CdTe(100)/Ca₂Ge(100) interface | r2SCAN+rVV10 with HSE06 band edges | valence offset (film less substrate) -0.961 eV | conduction offset (film less substrate) -0.365 eV
BaSb₂O₆(101̄2)/ZnGa₂S₄(100) interface | r2SCAN+rVV10 with HSE06 band edges | valence offset (film less substrate) -2.40 eV | conduction offset (film less substrate) -1.11 eV